PBE predicts that a two-dimensional crystal of WMoSe4 (+2% in-plane biaxial strain) has a lowest ω_opt(Γ) (< 0 if imaginary) of 95.85 1/cm.

GW (G₀W₀@PBE) predicts that B4 zinc(II) oxide ([0001], [11-20] shear strain component = +3.6%) has a computed band-gap energy of 1.6 eV. Experiment gives unstrained ZnO (hexagonal, P63mc) a band gap of 3.3 eV.

MACE-MPA-0+D3(BJ) (machine-learned potential) gives monoclinic HfTi3O8 (C2/m, monoclinic) (ε_biax = +1.5% in the (100) plane) an E_strained − E_unstrained of 4.598 meV per atom and a ⟨σ∥⟩ (tension positive) of 4.523 GPa.

r2SCAN gives tetragonal LaIrGe (I41md, tetragonal) an electronic DOS in a window of about ±0.2 eV centered on the Fermi energy of 0.431 states/eV per atom.